{"compound": "ordered Sn0.5Ge0.5S0.25Se1.75", "space_group": "Cm", "system": "uniaxial ε_[001] = +3%, ε⊥ = 0", "method": "PBE+D3(BJ)", "mean nearest-neighbor separation [angstrom]": 2.607, "shortest Sn–neighbor distance in the first coordination shell [angstrom]": 2.635, "largest Sn–ligand distance in the first coordination shell [angstrom]": 2.745}
{"compound": "Ti5SiN8", "space_group": "F-43m", "system": "+2% biaxial strain parallel to (001), zero out-of-plane strain", "method": "r2SCAN", "mean nearest-neighbor separation [angstrom]": 1.931, "shortest Ti–neighbor distance in the first coordination shell [angstrom]": 1.951, "largest Ti–ligand distance in the first coordination shell [angstrom]": 2.137}
{"compound": "Co5Mo3", "space_group": "R32", "system": "at the lattice parameters of W5Mo3", "method": "PBEsol", "mean nearest-neighbor separation [angstrom]": 2.530, "Co-site bond distance averaged over the first neighbor shell [angstrom]": 2.854}
{"compound": "HgCd3S4", "space_group": "Cm", "system": "on the lattice of HgZn3S4", "method": "PBE", "mean nearest-neighbor separation [angstrom]": 2.420, "average Cd-site bond length (4 nearest neighbors) [angstrom]": 2.459}
{"compound": "ordered In0.6Al0.4Sb", "space_group": "Imm2", "system": "at the lattice parameters of Ga3Al2Sb5", "method": "r2SCAN", "mean nearest-neighbor separation [angstrom]": 2.633, "average In-site bond length (4 nearest neighbors) [angstrom]": 2.721}
{"compound": "Fe4CoNi", "space_group": "Amm2", "system": "sheared by +1.5% between the [010] and [100] axes", "method": "PBE", "mean nearest-neighbor separation [angstrom]": 2.451, "shortest Co–neighbor distance in the first coordination shell [angstrom]": 2.447, "largest Co–ligand distance in the first coordination shell [angstrom]": 2.901}
{"compound": "CoSe (cobalt(II) selenide)", "space_group": "Cmcm", "system": "+2% biaxial strain parallel to (001), zero out-of-plane strain", "method": "PBE", "mean nearest-neighbor separation [angstrom]": 2.497, "shortest Se–neighbor distance in the first coordination shell [angstrom]": 2.497, "largest Se–ligand distance in the first coordination shell [angstrom]": 2.511}
{"compound": "ordered Sc0.8In0.2N", "space_group": "C2/m", "system": "+1.6% biaxial strain parallel to (001), zero out-of-plane strain", "method": "PBE", "mean nearest-neighbor separation [angstrom]": 2.248, "shortest N–neighbor distance in the first coordination shell [angstrom]": 2.220, "largest N–ligand distance in the first coordination shell [angstrom]": 2.374}
{"compound": "Ru3PtRh2", "space_group": "P3m1", "system": "-3% biaxial strain parallel to (0001), zero out-of-plane strain", "method": "LDA", "mean nearest-neighbor separation [angstrom]": 2.576, "shortest Ru–neighbor distance in the first coordination shell [angstrom]": 2.542, "largest Ru–ligand distance in the first coordination shell [angstrom]": 2.699}
{"compound": "ordered Sc0.5Ga0.5N", "space_group": "R-3m", "system": "at the lattice parameters of ScAlN2", "method": "LDA", "mean nearest-neighbor separation [angstrom]": 2.106, "average Ga-site bond length (6 nearest neighbors) [angstrom]": 2.091}
{"compound": "hunchunite (Au2Pb)", "system": "(001)-plane biaxial strain: +0.8%", "method": "r2SCAN", "mean nearest-neighbor separation [angstrom]": 3.000, "shortest Pb–neighbor distance in the first coordination shell [angstrom]": 3.315, "largest Pb–ligand distance in the first coordination shell [angstrom]": 3.492}
{"compound": "SnPbZrTiO6", "space_group": "Imm2", "system": "+2.4% biaxial strain parallel to (001), zero out-of-plane strain", "method": "r2SCAN", "mean nearest-neighbor separation [angstrom]": 2.042, "shortest O–neighbor distance in the first coordination shell [angstrom]": 1.772, "largest O–ligand distance in the first coordination shell [angstrom]": 2.136}
{"compound": "RuNiGeSi", "space_group": "P21/m", "system": "+4.5% biaxial strain parallel to (010), zero out-of-plane strain", "method": "PBE", "mean nearest-neighbor separation [angstrom]": 2.446, "shortest Ge–neighbor distance in the first coordination shell [angstrom]": 2.516, "largest Ge–ligand distance in the first coordination shell [angstrom]": 3.096}
{"compound": "YAl2N3", "space_group": "Immm", "system": "at the lattice parameters of YSc2N3", "method": "PBEsol", "mean nearest-neighbor separation [angstrom]": 2.171, "average Al-site bond length (6 nearest neighbors) [angstrom]": 2.260}
{"compound": "AuCu3Sn4", "space_group": "P-3m1", "system": "sheared by +3.6% between the [11-20] and [1-100] axes", "method": "PBE", "mean nearest-neighbor separation [angstrom]": 2.650, "shortest Au–neighbor distance in the first coordination shell [angstrom]": 2.708, "largest Au–ligand distance in the first coordination shell [angstrom]": 2.868}
{"compound": "ZrTe2 (zirconium ditelluride)", "system": "2D form", "method": "LDA", "mean nearest-neighbor separation [angstrom]": 2.859, "distance between the outermost atomic planes [angstrom]": 3.596, "a-axis length [angstrom]": 3.850, "average Zr-site bond length (6 nearest neighbors) [angstrom]": 2.859}
{"compound": "BaSrMnWO6", "space_group": "F-43m", "system": "at 4 GPa", "method": "PBEsol", "mean nearest-neighbor separation [angstrom]": 2.114}
{"compound": "HfZrSe4", "space_group": "I-4m2", "system": "+3% uniaxial strain along [001], other dimensions held", "method": "PBEsol", "mean nearest-neighbor separation [angstrom]": 2.637, "shortest Zr–neighbor distance in the first coordination shell [angstrom]": 2.642, "largest Zr–ligand distance in the first coordination shell [angstrom]": 2.667}
{"compound": "ScInGa2O6", "space_group": "R3", "system": "sheared by +3% between the [1-100] and [11-20] axes", "method": "PBEsol", "mean nearest-neighbor separation [angstrom]": 1.966, "shortest In–neighbor distance in the first coordination shell [angstrom]": 2.102, "largest In–ligand distance in the first coordination shell [angstrom]": 2.267}
{"compound": "PdAuSn6Bi2", "space_group": "P2", "system": "+2.4% biaxial strain parallel to (100), zero out-of-plane strain", "method": "PBEsol", "mean nearest-neighbor separation [angstrom]": 2.854, "shortest Pd–neighbor distance in the first coordination shell [angstrom]": 2.805, "largest Pd–ligand distance in the first coordination shell [angstrom]": 2.910}
{"compound": "HfSSe", "system": "2D form", "method": "LDA", "mean nearest-neighbor separation [angstrom]": 2.543, "distance between the outermost atomic planes [angstrom]": 3.184, "a-axis length [angstrom]": 3.621, "b [angstrom]": 6.263, "average Hf-site bond length (6 nearest neighbors) [angstrom]": 2.572}
{"compound": "HSbTe3", "space_group": "R-3", "system": "at the lattice parameters of HAsTe3", "method": "PBEsol", "mean nearest-neighbor separation [angstrom]": 2.318, "average Sb-site bond length (6 nearest neighbors) [angstrom]": 2.977}
{"compound": "tetragonal Tl-2201", "system": "uniaxial ε_[110] = +4.5%, ε⊥ = 0", "method": "PBE", "mean nearest-neighbor separation [angstrom]": 2.153, "shortest Cu–neighbor distance in the first coordination shell [angstrom]": 1.997, "largest Cu–ligand distance in the first coordination shell [angstrom]": 1.997}
{"compound": "CeLi2P2", "space_group": "P4/nmm", "system": "on the lattice of CeRh2P2", "method": "PBEsol", "mean nearest-neighbor separation [angstrom]": 2.462, "Li-site bond distance averaged over the first neighbor shell [angstrom]": 2.379}